Q: What does G0W0@ωB97X-D3(BJ)//ωB97X-D3(BJ) give for gaseous Hf(vinyl)4 (name: tetravinylhafnium) (remark: not checked against measurements)?
A: The binding energy of occupied level 7, counted from the highest, with levels of like energy grouped is 15.6 eV, the binding energy of occupied level 8, counted from the highest, with levels of like energy grouped is 18.5 eV, the binding energy of occupied level 9, counted from the highest, with levels of like energy grouped is 18.6 eV and the binding energy of occupied level 10, counted from the highest, with levels of like energy grouped is 23.8 eV.

Q: What does G0W0@ωB97X-D3(BJ)//ωB97X-D3(BJ) give for gaseous P(NH2)2 (name: diamidophosphorus) (remark: not checked against measurements)?
A: The binding energy of occupied level 7, counted from the highest, with levels of like energy grouped is 14.6 eV, the binding energy of occupied level 8, counted from the highest, with levels of like energy grouped is 17.0 eV, the binding energy of occupied level 9, counted from the highest, with levels of like energy grouped is 17.4 eV, the binding energy of occupied level 10, counted from the highest, with levels of like energy grouped is 18.9 eV, the binding energy of occupied level 11, counted from the highest, with levels of like energy grouped is 19.4 eV and the binding energy of occupied level 12, counted from the highest, with levels of like energy grouped is 26.8 eV.

Task: estimate the G0W0@ωB97X-D3(BJ)//ωB97X-D3(BJ) result for gaseous LaCl2(NMe2) (name: dichloro(dimethylamido)lanthanum) (remark: not checked against measurements).
Answer: binding energy of occupied level 7, counted from the highest, with levels of like energy grouped 11.8 eV, binding energy of occupied level 8, counted from the highest, with levels of like energy grouped 13.4 eV, binding energy of occupied level 9, counted from the highest, with levels of like energy grouped 14.2 eV, binding energy of occupied level 10, counted from the highest, with levels of like energy grouped 15.3 eV, binding energy of occupied level 11, counted from the highest, with levels of like energy grouped 15.8 eV and binding energy of occupied level 12, counted from the highest, with levels of like energy grouped 19.9 eV

Q: What does G0W0@ωB97X-D3(BJ)//ωB97X-D3(BJ) give for gaseous SiMe3Et (name: ethyltrimethylsilane)?
A: The binding energy of occupied level 7, counted from the highest, with levels of like energy grouped is 14.3 eV, the binding energy of occupied level 8, counted from the highest, with levels of like energy grouped is 14.7 eV, the binding energy of occupied level 9, counted from the highest, with levels of like energy grouped is 15.2 eV and the binding energy of occupied level 10, counted from the highest, with levels of like energy grouped is 15.8 eV.

Q: What does G0W0@ωB97X-D3(BJ)//ωB97X-D3(BJ) give for gaseous tBuF (name: tert-butyl fluoride)?
A: The binding energy of occupied level 7, counted from the highest, with levels of like energy grouped is 16.6 eV and the binding energy of occupied level 8, counted from the highest, with levels of like energy grouped is 19.3 eV.

Q: What does G0W0@ωB97X-D3(BJ)//ωB97X-D3(BJ) give for gaseous Ti(SiMe3)(OMe)3 (name: trimethoxo(trimethylsilyl)titanium) (remark: not checked against measurements)?
A: The binding energy of occupied level 7, counted from the highest, with levels of like energy grouped is 13.3 eV, the binding energy of occupied level 8, counted from the highest, with levels of like energy grouped is 14.0 eV, the binding energy of occupied level 9, counted from the highest, with levels of like energy grouped is 15.1 eV, the binding energy of occupied level 10, counted from the highest, with levels of like energy grouped is 15.1 eV, the binding energy of occupied level 11, counted from the highest, with levels of like energy grouped is 15.3 eV and the binding energy of occupied level 12, counted from the highest, with levels of like energy grouped is 15.5 eV.

Q: What does G0W0@ωB97X-D3(BJ)//ωB97X-D3(BJ) give for gaseous Me2SO (name: dimethyl sulfoxide)?
A: The binding energy of occupied level 7, counted from the highest, with levels of like energy grouped is 15.9 eV, the binding energy of occupied level 8, counted from the highest, with levels of like energy grouped is 16.3 eV and the binding energy of occupied level 9, counted from the highest, with levels of like energy grouped is 19.9 eV.

Task: estimate the G0W0@ωB97X-D3(BJ)//ωB97X-D3(BJ) result for gaseous WCl5(NHMe) (name: pentachloro(methylamido)tungsten) (remark: not checked against measurements).
Answer: binding energy of occupied level 7, counted from the highest, with levels of like energy grouped 12.9 eV, binding energy of occupied level 8, counted from the highest, with levels of like energy grouped 12.9 eV, binding energy of occupied level 9, counted from the highest, with levels of like energy grouped 13.3 eV, binding energy of occupied level 10, counted from the highest, with levels of like energy grouped 13.6 eV, binding energy of occupied level 11, counted from the highest, with levels of like energy grouped 14.0 eV and binding energy of occupied level 12, counted from the highest, with levels of like energy grouped 14.5 eV

Task: estimate the G0W0@ωB97X-D3(BJ)//ωB97X-D3(BJ) result for gaseous IrMeCl2 (name: dichloro(methyl)iridium) (remark: not checked against measurements).
Answer: binding energy of occupied level 7, counted from the highest, with levels of like energy grouped 12.1 eV, binding energy of occupied level 8, counted from the highest, with levels of like energy grouped 12.4 eV, binding energy of occupied level 9, counted from the highest, with levels of like energy grouped 12.4 eV, binding energy of occupied level 10, counted from the highest, with levels of like energy grouped 12.8 eV, binding energy of occupied level 11, counted from the highest, with levels of like energy grouped 13.0 eV and binding energy of occupied level 12, counted from the highest, with levels of like energy grouped 13.6 eV

Q: What does G0W0@ωB97X-D3(BJ)//ωB97X-D3(BJ) give for gaseous WMe5 (name: pentamethyltungsten) (remark: not checked against measurements)?
A: The binding energy of occupied level 7, counted from the highest, with levels of like energy grouped is 13.0 eV, the binding energy of occupied level 8, counted from the highest, with levels of like energy grouped is 13.4 eV, the binding energy of occupied level 9, counted from the highest, with levels of like energy grouped is 13.6 eV, the binding energy of occupied level 10, counted from the highest, with levels of like energy grouped is 14.1 eV, the binding energy of occupied level 11, counted from the highest, with levels of like energy grouped is 14.6 eV and the binding energy of occupied level 12, counted from the highest, with levels of like energy grouped is 21.2 eV.

Task: estimate the G0W0@ωB97X-D3(BJ)//ωB97X-D3(BJ) result for gaseous SF4Cl (name: chlorotetrafluorosulfur) (remark: not checked against measurements).
Answer: binding energy of occupied level 7, counted from the highest, with levels of like energy grouped 16.1 eV, binding energy of occupied level 8, counted from the highest, with levels of like energy grouped 16.5 eV, binding energy of occupied level 9, counted from the highest, with levels of like energy grouped 17.0 eV, binding energy of occupied level 10, counted from the highest, with levels of like energy grouped 18.1 eV, binding energy of occupied level 11, counted from the highest, with levels of like energy grouped 18.6 eV and binding energy of occupied level 12, counted from the highest, with levels of like energy grouped 20.5 eV

Task: estimate the G0W0@ωB97X-D3(BJ)//ωB97X-D3(BJ) result for gaseous CrO2Me2 (name: dimethyldioxochromium) (remark: not checked against measurements).
Answer: binding energy of occupied level 7, counted from the highest, with levels of like energy grouped 14.4 eV, binding energy of occupied level 8, counted from the highest, with levels of like energy grouped 14.7 eV, binding energy of occupied level 9, counted from the highest, with levels of like energy grouped 15.1 eV, binding energy of occupied level 10, counted from the highest, with levels of like energy grouped 15.1 eV, binding energy of occupied level 11, counted from the highest, with levels of like energy grouped 15.2 eV and binding energy of occupied level 12, counted from the highest, with levels of like energy grouped 22.7 eV